## Ce2NSBr2 (Pmc21, no. 26)
r²SCAN+rVV10 results
average Bader charge of Ce: 1.97 e
average Bader charge of N: -1.47 e
average Bader charge of S: -1.20 e
average Bader charge of Br: -0.64 e

## Li8SnO6 (R-3, no. 148)
r2SCAN results
average Bader charge of Li: 0.88 e
average Bader charge of Sn: 2.47 e
average Bader charge of O: -1.58 e

## Ag6ClF7 (R3)
r2SCAN results
average Bader charge of Ag: 0.90 e
average Bader charge of Cl: -0.42 e
average Bader charge of F: -0.71 e

## ScGa7 (Fm-3m, no. 225)
r2SCAN results
average Bader charge of Sc: 1.42 e
average Bader charge of Ga: -0.20 e

## Ce2ReC2 (Pnma)
r2SCAN results
average Bader charge of Ce: 1.47 e
average Bader charge of Re: 0.19 e
average Bader charge of C: -1.56 e

## YMnCoGe2 (I-4m2, no. 119)
r2SCAN results
average Bader charge of Y: 1.69 e
average Bader charge of Mn: 0.45 e
average Bader charge of Co: -0.25 e
average Bader charge of Ge: -0.95 e

## AcSbO4 (P21/c, no. 14)
r2SCAN results
average Bader charge of Ac: 2.38 e
average Bader charge of Sb: 3.03 e
average Bader charge of O: -1.35 e

## Li4Y5Tl4 (I4/m, no. 87)
r2SCAN results
average Bader charge of Li: 0.84 e
average Bader charge of Y: 1.41 e
average Bader charge of Tl: -2.60 e

## TiIr6Ga5 (Immm, no. 71)
r2SCAN results
average Bader charge of Ti: 1.61 e
average Bader charge of Ir: -0.96 e
average Bader charge of Ga: 0.83 e

## Cs2RbMg2Br7 (I4/mmm, no. 139)
r²SCAN+rVV10 results
average Bader charge of Cs: 0.85 e
average Bader charge of Rb: 0.87 e
average Bader charge of Mg: 1.72 e
average Bader charge of Br: -0.86 e

## In3Ga4Sn (Pmmn, no. 59)
r2SCAN results
average Bader charge of In: 0.14 e
average Bader charge of Ga: -0.14 e
average Bader charge of Sn: 0.13 e

## LiZr4S8 (F-43m, no. 216)
r2SCAN results
average Bader charge of Li: 0.89 e
average Bader charge of Zr: 2.15 e
average Bader charge of S: -1.19 e

## La4Mg7Ge6 (C2/m, no. 12)
r2SCAN results
average Bader charge of La: 1.37 e
average Bader charge of Mg: 1.47 e
average Bader charge of Ge: -2.62 e

## Hf2Co3Zn2 (C2/m, no. 12)
r2SCAN results
average Bader charge of Hf: 1.42 e
average Bader charge of Co: -0.82 e
average Bader charge of Zn: -0.20 e

## SrLaAgSe2S (Cmcm, no. 63)
r²SCAN+rVV10 results
average Bader charge of Ag: 0.15 e
average Bader charge of Sr: 1.55 e
average Bader charge of La: 1.83 e
average Bader charge of Se: -1.17 e
average Bader charge of S: -1.20 e

## La2GaSbO7 (Imma, no. 74)
r2SCAN results
average Bader charge of La: 2.16 e
average Bader charge of Ga: 2.00 e
average Bader charge of Sb: 3.04 e
average Bader charge of O: -1.34 e

## CsZnBe3F9 (P-6c2)
r2SCAN results
average Bader charge of Cs: 0.95 e
average Bader charge of Zn: 1.56 e
average Bader charge of Be: 1.79 e
average Bader charge of F: -0.87 e

## CdSiAsP (I212121, no. 24)
r2SCAN results
average Bader charge of Cd: 0.62 e
average Bader charge of Si: 1.76 e
average Bader charge of As: -1.02 e
average Bader charge of P: -1.36 e

## Tl2ZnCl4 (P21/m)
r²SCAN+rVV10 results
average Bader charge of Tl: 0.77 e
average Bader charge of Zn: 1.14 e
average Bader charge of Cl: -0.67 e

## La2RuSn4 (Amm2, no. 38)
r2SCAN results
average Bader charge of La: 1.43 e
average Bader charge of Ru: -1.02 e
average Bader charge of Sn: -0.46 e

## MgAl2O4 spinel (Fd-3m)
r2SCAN results
average Bader charge of Mg: 1.74 e
average Bader charge of Al: 2.59 e
average Bader charge of O: -1.73 e

## ordered Mg1.5Zn0.5Pd (P4/mmm, no. 123)
r2SCAN results
average Bader charge of Mg: 1.57 e
average Bader charge of Pd: -1.74 e
average Bader charge of Zn: -1.24 e

## ordered Cs0.5K0.5CdCl3 (Cmcm, no. 63)
r²SCAN+rVV10 results
average Bader charge of Cs: 0.85 e
average Bader charge of K: 0.87 e
average Bader charge of Cd: 1.21 e
average Bader charge of Cl: -0.69 e

## Ti3IrGa2 (C2/c)
r2SCAN results
average Bader charge of Ti: 1.21 e
average Bader charge of Ir: -1.90 e
average Bader charge of Ga: -0.87 e